First-principles data

| Formula | Space group | Theory | Remark | Hole mass (harmonic mean over directions) [m_e] |
|---|---|---|---|---|
| Ge3Si3N8 | R3 | DFT-PBE | doubtful | 1.473 |
| W3MoO12 | P4/mmm | LAK | doubtful | 1.739 |